Computed values

ZnMn3F8 (C222) by r²SCAN+U → vibrational free energy (50 K) 45 meV/atom, vibrational free energy (100 K) 43 meV/atom, vibrational free energy (200 K) 29 meV/atom, vibrational free energy (298 K) 7 meV/atom, vibrational free energy (600 K) -103 meV/atom, vibrational free energy (1000 K) -307 meV/atom
Ta5Ge3 (I4/mcm) by DFT-r2SCAN → mean linear thermal expansion (1000 K) 8.1 ppm/K, mean linear thermal expansion (1300 K) 8.1 ppm/K